DFT results

Compound & Symmetry & System & Method & Distance from the Cd atom to its nearest neighbour, Te (charge -1) [Å] & Displacement of the Cd atom from the lattice site (charge -1) [Å] \\
\hline
BiSbTe3 & P2/m & Cd on Sb's site, an ordered alloy & DD-RSH-CAM & 2.96 & 0.11 \\